Simulation summary

Q: What does r²SCAN give for Mg2NiRu3Sn2 intermetallic (space group F-43m)?
A: The total magnetic moment per atom is 0.00 Bohr magnetons per atom.